DFT results

* trigonal BaTmNpO$_6$ in No. 163: r2SCAN (remark: 4f levels left out) calculated band gap E$_g$ 1.51 eV
* monoclinic RaPoO$_3$ in No. 11: r²SCAN+rVV10 calculated direct gap E$_g$^dir 2.32 eV, calculated band gap in the presence of spin-orbit coupling 2.16 eV
* monoclinic NbV$_2$Se$_6$ in No. 12: r²SCAN+rVV10 magnitude of C$_Q$(V) 3.73 MHz, highest ν$_{NQR}$(V) 0.738 MHz
* thortveitite-type Mn$_2$As$_2$O$_7$: r²SCAN+U shifted to the HSE06 gap index of refraction at 589 nm for light polarized 37° from the c-axis 1.82, RI at 589 nm (along b) 1.84, refractive index at 589 nm in a direction 50° from the a axis 1.84